{"formula": "Cd₂OSe", "sg": "Cmc2₁, #36", "case": "(100) slab, film 5.6 angstroms in thickness", "xc": "r²SCAN", "surface formation energy [J m⁻²]": 0.64}
{"formula": "CoCu₅Sn₆", "sg": "R-3, #148", "case": "(11-20) slab, film 3.5 angstroms in thickness", "xc": "LDA", "remark": "doubtful: it includes the strain energy of another functional's geometry", "surface formation energy [J m⁻²]": 0.95}
{"formula": "Au₂Cu₄Pt₃", "sg": "C2/m, #12", "case": "(100) slab, film 12.0 angstroms in thickness", "xc": "GGA-PBEsol", "surface formation energy [J m⁻²]": 1.91}
{"formula": "VP4", "sg": "C2/m", "case": "(001) surface, 14.6 Å film", "xc": "r²SCAN-L", "remark": "doubtful: it includes the strain energy of another functional's geometry", "surface formation energy [J m⁻²]": 1.30}
{"formula": "α-Ti", "case": "(10-11) slab, film 6.6 angstroms in thickness", "xc": "r²SCAN", "surface formation energy [J m⁻²]": 2.13, "experiment": "Ti (P63/mmc): mean surface energy 1.7 J/m²"}
{"formula": "CaCu₂Si", "sg": "R-3m, #166", "case": "(10-10) slab, film 3.5 angstroms in thickness", "xc": "PET-OMAD-S (machine-learned potential)", "surface formation energy [J m⁻²]": 1.40}
{"formula": "Ta2BP", "sg": "P63/mmc", "case": "(11-20) surface, 5.0 Å film", "xc": "r²SCAN", "surface formation energy [J m⁻²]": 3.18}
{"formula": "fluorite NpO₂", "case": "(110) slab, film 9.4 angstroms in thickness", "xc": "GGA-PBEsol", "surface formation energy [J m⁻²]": 1.34}